hybrid DFT (HSE06) predicts that Tl2Ti2O5 (C2/m) has a V/N of 16.4 Å³ per atom.

DFT (r2SCAN) gives DyPt4P3 (P4/mmm) a V/N of 16.5 Å³ per atom.

DFT (r2SCAN) predicts that CuGa8(BF4)7F4 (P1) has a V/N of 15.1 Å³ per atom.

DFT (r2SCAN) predicts that Ag16Ga8Al8OSe31 (P1) has a V/N of 24.3 Å³ per atom.

r2SCAN+rVV10 gives half-Heusler HfCoBi (F-43m) a V/N of 19.2 Å³ per atom.

DFT (r2SCAN) predicts that La2SnTe (I4_1/amd) has a V/N of 35.3 Å³ per atom.

DFT-PBEsol gives Zr5RuSb3 (P6_3/mcm) a V/N of 20.7 Å³ per atom.

DFT (r2SCAN) gives ordered CdTe0.2Se0.8 (R3m) a V/N of 30.0 Å³ per atom.

r2SCAN+rVV10 predicts that Tl2Cu2SnTe4 (Fmm2) has a V/N of 28.4 Å³ per atom.

r2SCAN+rVV10 gives ordered Cd0.5Zn0.5Te (I-42d) a V/N of 31.4 Å³ per atom.

DFT (r2SCAN) predicts that Y2AgS (R-3m) has a V/N of 23.8 Å³ per atom.

DFT (r2SCAN) predicts that CaPb3Te4 (Pm-3m) has a V/N of 34.4 Å³ per atom.

DFT (r2SCAN) predicts that Nb6V7 (R-3m) has a V/N of 15.7 Å³ per atom.

DFT (r2SCAN) gives SrY2Se3 (P-3m1) a V/N of 25.9 Å³ per atom.

DFT (r2SCAN) predicts that CaTh31 (Pm-3m) has a V/N of 32.3 Å³ per atom.

DFT (r2SCAN) predicts that HgGa4Sb4Te (R3m) has a V/N of 30.0 Å³ per atom.

DFT (r2SCAN) gives K3Tl3SnO8 (R-3m) a V/N of 16.4 Å³ per atom.

r2SCAN+U gives Li4Ni3V3Sb2O16 (C2/m) a V/N of 10.7 Å³ per atom.

PBE0 gives Sr3Mg8Cd(PO4)8 (P-3) (no spin) a V/N of 13.7 Å³ per atom.

DFT (r2SCAN) predicts that C14 NbFe2 has a V/N of 13.7 Å³ per atom.

r2SCAN+rVV10 predicts that SrCuTeF (P4/nmm) has a V/N of 20.3 Å³ per atom.

r2SCAN+rVV10 gives La4SiO2 (Cmcm) a V/N of 22.4 Å³ per atom.

DFT (r2SCAN) predicts that γ-Ge3N4 has a V/N of 10.0 Å³ per atom.

DFT (r2SCAN) gives Ta3In (Pm-3n) a V/N of 18.6 Å³ per atom.

r2SCAN+rVV10 predicts that AlSiS (R-3m) has a V/N of 21.4 Å³ per atom.

DFT (r2SCAN) gives CaRh6SiAs3 (P-6m2) a V/N of 15.2 Å³ per atom.

DFT (r2SCAN) predicts that ordered Cd0.2Zn0.8S (R3m) has a V/N of 20.6 Å³ per atom.

hybrid DFT (HSE06) gives Cu2ZnSnSeS3 (P1) a V/N of 21.0 Å³ per atom.

DFT (r2SCAN) predicts that Ba2ZnSe3 (Pnma) has a V/N of 30.1 Å³ per atom.

revTPSS predicts that Co6Al19 (C2/m) has a V/N of 14.1 Å³ per atom.

r2SCAN+rVV10 gives Ta2TeSe2 (P21/m) a V/N of 21.5 Å³ per atom.

DFT (r2SCAN) predicts that Sr2Mg12Pt7 (P-6) has a V/N of 20.0 Å³ per atom.